Computed values

- amorphous In-Ga mixed oxide with a molar In-to-Ga ratio of 2:1, In atom (bonded to 6 O at 2.09 to 2.48 Å), quenched structure 8, no defects: LAK on r2SCAN geometries (remark: such values missed their lab check, which had only other elements; a learned potential made the glass) ¹¹⁵In quadrupolar coupling constant C_Q 255 MHz
- amorphous In-Zn mixed oxide with a molar In-to-Zn ratio of 1:5, In atom (bonded to 6 O; 3.77 Å from the defect) at interstitial H (charge -1; as H on metal; nearest metals Zn at 1.7 Å, Zn at 1.7 Å, Zn at 1.7 Å, Zn at 3.3 Å and Zn at 3.4 Å): HSE06 on r2SCAN geometries (remark: such values missed their lab check, which had only other elements; a learned potential made the glass; usually not the lowest form at this charge) ¹¹⁵In quadrupolar coupling constant C_Q 187 MHz
- amorphous In-Ga mixed oxide with a molar In-to-Ga ratio of 3:1, In atom (bonded to 5 O at 2.07 to 2.21 Å), quenched structure 5, no defects: r2SCAN with semicore states (remark: such values missed their lab check, which had only other elements; a learned potential made the glass; the sign means little, as η is near 1) ¹¹⁵In quadrupolar coupling constant C_Q 265 MHz
- amorphous In-Zn oxide (In:Zn = 5:1), In atom (bonded to 6 O; 2.88 Å from the defect) at an O vacancy (charge +2; the missing O was bonded to 4 In; nearest metals In at 2.0 Å, In at 2.5 Å, In at 2.9 Å, In at 3.0 Å and Zn at 3.2 Å): HSE06 on r2SCAN geometries (remark: such values missed their lab check, which had only other elements; a learned potential made the glass; includes a lasting rearrangement of the glass) ¹¹⁵In quadrupolar coupling constant C_Q 123 MHz
- amorphous In-Ga-Zn oxide (In:Ga:Zn = 1:3:2), In atom (bonded to 6 O at 2.07 to 2.32 Å), defect-free, quenched sample 8: r2SCAN with semicore states (remark: such values missed their lab check, which had only other elements; a learned potential made the glass) ¹¹⁵In quadrupolar coupling constant C_Q -213 MHz
- amorphous multicomponent oxide with In, Ga and Zn cations in a mole ratio of 3:1:1, In atom (bonded to 6 O at 2.10 to 2.28 Å), quenched structure 5, no defects: r2SCAN with semicore states (remark: such values missed their lab check, which had only other elements; a learned potential made the glass) ¹¹⁵In quadrupolar coupling constant C_Q 165 MHz
- amorphous In-Ga-Zn oxide (In:Ga:Zn = 4:1:1), In atom (bonded to 6 O; 3.97 Å from the defect) at an O vacancy with one H 4.2 Å away (charge -1; as H on metal; the missing O was bonded to 1 In and 2 Ga; the metals nearest to the vacant site are Zn at 1.7 Å, In at 1.8 Å, In at 2.3 Å, In at 2.4 Å and Ga at 3.5 Å): HSE06 on r2SCAN geometries (remark: such values missed their lab check, which had only other elements; a learned potential made the glass; metals trap two of the electrons, and in HSE06 such forms are almost never as stable as charge +1) ¹¹⁵In quadrupolar coupling constant C_Q -190 MHz
- amorphous multicomponent oxide with In, Ga and Zn cations in a mole ratio of 5:1:6, In atom (with a share of the trapped electrons; neighbours O at 2.17, 2.19, 2.20, 2.27 and 2.38 Å; nearest metal Zn at 2.71 Å; 2.01 Å from the defect) at an O vacancy holding one H (charge -1; as H on metal; the missing O was bonded to 1 In, 1 Ga and 2 Zn; nearest metals Ga at 1.5 Å, Zn at 1.9 Å, In at 2.0 Å, Zn at 2.7 Å and Zn at 2.8 Å): LAK on r2SCAN geometries (remark: such values missed their lab check, which had only other elements; a learned potential made the glass; it may ionize in a larger cell; metals trap two of the electrons, and in HSE06 such forms are almost never as stable as charge +1) ¹¹⁵In quadrupolar coupling constant C_Q -207 MHz, asymmetry parameter η of the electric field gradient tensor 0.64
- amorphous multicomponent oxide with In, Ga and Zn cations in a mole ratio of 10:1:1, In atom (with a share of the trapped electrons; neighbours O at 2.08, 2.15, 2.16 and 2.20 Å; nearest metal In at 2.96 Å; 2.75 Å from the defect) at an O vacancy (charge 0; the missing O was bonded to 3 In; nearest metals In at 2.1 Å, In at 2.2 Å, In at 2.8 Å, In at 3.6 Å and In at 3.6 Å): HSE06 on r2SCAN geometries (remark: such values missed their lab check, which had only other elements; a learned potential made the glass; it may ionize in a larger cell; includes a lasting rearrangement of the glass) ¹¹⁵In quadrupolar coupling constant C_Q 301 MHz, asymmetry parameter η of the electric field gradient tensor 0.34
- amorphous multicomponent oxide with In, Ga and Zn cations in a mole ratio of 2:1:3, In atom (bonded to 6 O; to 5 O without the defect; 3.34 Å from the defect) at interstitial H (charge -1; as H on metal; nearest metals Ga at 1.6 Å, Zn at 1.9 Å, Zn at 3.1 Å, In at 3.2 Å and In at 3.3 Å): LAK on r2SCAN geometries (remark: such values missed their lab check, which had only other elements; a learned potential made the glass; usually not the lowest form at this charge; includes a lasting rearrangement of the glass) ¹¹⁵In quadrupolar coupling constant C_Q 295 MHz
- amorphous multicomponent oxide with In, Ga and Zn cations in a mole ratio of 1:4:1, In atom (with a share of the trapped electrons; neighbours O at 2.23, 2.24, 2.28, 2.36 and 2.45 Å; nearest metal Zn at 2.61 Å; 3.31 Å from the defect) at interstitial H (charge -1; as a hydroxyl; nearest metals Ga at 2.3 Å, Ga at 2.5 Å, Ga at 2.5 Å, Ga at 2.9 Å and In at 3.3 Å): LAK on r2SCAN geometries (remark: such values missed their lab check, which had only other elements; a learned potential made the glass; metals trap two of the electrons, and in HSE06 such forms are almost never as stable as charge +1; includes a lasting rearrangement of the glass) ¹¹⁵In quadrupolar coupling constant C_Q -328 MHz, asymmetry parameter η of the electric field gradient tensor 0.31
- amorphous form of InGaZnO4, In atom (neighbours O at 2.11, 2.13, 2.17 and 2.23 Å; H at 1.79 Å; nearest metal Zn at 3.02 Å; 1.79 Å from the defect) at an O vacancy with one H 2.3 Å away (charge -1; as H on metal; the missing O was bonded to 3 In and 1 Ga; the metals nearest to the vacant site are In at 1.9 Å, In at 1.9 Å, Ga at 2.1 Å, In at 2.6 Å and Ga at 3.6 Å): r2SCAN (remark: such values missed their lab check, which had only other elements; a learned potential made the glass; it may ionize in a larger cell; metals trap two of the electrons, and in HSE06 such forms are almost never as stable as charge +1) ¹¹⁵In quadrupolar coupling constant C_Q 243 MHz, asymmetry parameter η of the electric field gradient tensor 0.78
- amorphous In-Zn mixed oxide with a molar In-to-Zn ratio of 2:1, In atom (bonded to 5 O; 3.22 Å from the defect) at interstitial H (charge +1; as a hydroxyl; nearest metals Zn at 2.3 Å, In at 2.6 Å, In at 2.7 Å, In at 2.7 Å and In at 2.8 Å): LAK on r2SCAN geometries (remark: such values missed their lab check, which had only other elements; a learned potential made the glass; the structure isn't a minimum in HSE06) ¹¹⁵In quadrupolar coupling constant C_Q -141 MHz
- amorphous multicomponent oxide with In, Ga and Zn cations in a mole ratio of 3:2:1, In atom (bonded to 5 O; to 6 O without the defect; 2.78 Å from the defect) at an O vacancy with one H 6.8 Å away (charge +1; as H on metal; the missing O was bonded to 2 In, 1 Ga and 1 Zn; the metals nearest to the vacant site are Zn at 1.9 Å, In at 1.9 Å, Ga at 2.3 Å, In at 2.5 Å and In at 3.4 Å): HSE06 on r2SCAN geometries (remark: such values missed their lab check, which had only other elements; a learned potential made the glass; includes a lasting rearrangement of the glass) ¹¹⁵In quadrupolar coupling constant C_Q 277 MHz
- amorphous multicomponent oxide with In, Ga and Zn cations in a mole ratio of 5:1:3, In atom (bonded to 6 O at 2.05 to 2.51 Å), quenched structure 5, no defects: LAK on r2SCAN geometries (remark: such values missed their lab check, which had only other elements; a learned potential made the glass) ¹¹⁵In quadrupolar coupling constant C_Q 247 MHz
- amorphous multicomponent oxide with In, Ga and Zn cations in a mole ratio of 2:3:1, In atom (bonded to 6 O; 3.87 Å from the defect) (the lower in coupling of 2 such) at an O vacancy with one H 5.5 Å away (charge +1; as H on metal; the missing O was bonded to 1 In and 2 Ga; the metals nearest to the vacant site are Ga at 1.8 Å, Ga at 2.1 Å, In at 2.3 Å, Ga at 2.8 Å and Ga at 3.3 Å): HSE06 on r2SCAN geometries (remark: such values missed their lab check, which had only other elements; a learned potential made the glass) ¹¹⁵In quadrupolar coupling constant C_Q -402 MHz
- amorphous In-Ga mixed oxide with a molar In-to-Ga ratio of 1:2, In atom (bonded to 5 O; 3.48 Å from the defect) at interstitial H (charge -1; as H on metal; nearest metals Ga at 1.6 Å, Ga at 1.8 Å, Ga at 2.9 Å, Ga at 3.1 Å and In at 3.2 Å): r2SCAN (remark: such values missed their lab check, which had only other elements; a learned potential made the glass; usually not the lowest form at this charge; includes a lasting rearrangement of the glass) ¹¹⁵In quadrupolar coupling constant C_Q 62 MHz, asymmetry parameter η of the electric field gradient tensor 0.84
- amorphous form of In2O3, In atom (bonded to 5 O; 2.66 Å from the defect) at interstitial H (charge +1; as a hydroxyl; nearest metals In at 2.6 Å, In at 2.6 Å, In at 2.6 Å, In at 2.7 Å and In at 2.8 Å): LAK on r2SCAN geometries (remark: such values missed their lab check, which had only other elements; a learned potential made the glass; the sign means little, as η is near 1) ¹¹⁵In quadrupolar coupling constant C_Q 217 MHz
- amorphous In-Zn mixed oxide with a molar In-to-Zn ratio of 1:1, In atom (bonded to 5 O; 3.98 Å from the defect) at an O vacancy (charge 0; the missing O was bonded to 1 In and 3 Zn; nearest metals In at 1.9 Å, Zn at 2.0 Å, Zn at 2.3 Å, Zn at 2.4 Å and In at 2.9 Å): r2SCAN (remark: such values missed their lab check, which had only other elements; a learned potential made the glass; it may ionize in a larger cell; the sign means little, as η is near 1) ¹¹⁵In quadrupolar coupling constant C_Q -135 MHz, asymmetry parameter η of the electric field gradient tensor 0.95
- amorphous In-Ga mixed oxide with a molar In-to-Ga ratio of 1:1, In atom (bonded to 6 O; 3.52 Å from the defect) at an O vacancy holding one H (charge +1; as H on metal; the missing O was bonded to 3 In and 1 Ga; nearest metals In at 2.0 Å, In at 2.1 Å, Ga at 2.4 Å, In at 2.6 Å and In at 3.8 Å): LAK on r2SCAN geometries (remark: such values missed their lab check, which had only other elements; a learned potential made the glass) ¹¹⁵In quadrupolar coupling constant C_Q -77 MHz
- amorphous In-Zn mixed oxide with a molar In-to-Zn ratio of 1:2, In atom (bonded to 6 O at 2.13 to 2.47 Å), quenched structure 7, no defects: r2SCAN with semicore states (remark: such values missed their lab check, which had only other elements; a learned potential made the glass) ¹¹⁵In quadrupolar coupling constant C_Q 255 MHz